Calculated properties

Within r2SCAN meta-GGA, Au1 Cu2 Y6 (Immm) is found to have a ħω_p (intraband, unscreened) of 1.86 eV, a smallest eigenvalue of the unscreened plasma frequency tensor of 1.55 eV, a lowest plasmon excitation energy of 12.22 eV, a localized surface plasmon resonance quality factor −ε_1/ε_2 at 633 nm of 0.40, a solar absorptance α_s (opaque) of 41 % and a visible transmittance T_vis at a film thickness of 10 nm of 30 %.
Within r²SCAN+rVV10, Se1 Te1 (P1) is found to have a conduction-band density-of-states effective mass of 0.22 m_0, a conduction-band effective DOS at 300 K of 2.6e+18 per cm³, an energy separation between the two lowest conduction bands of 1.41 eV, an effective mass of a hole (m*_h) of 0.29 m_0, a DOS effective mass m*_DOS (holes) of 1.5 m_0 and an effective density of states in the valence band at 300 K of 4.6e+19 per cm³.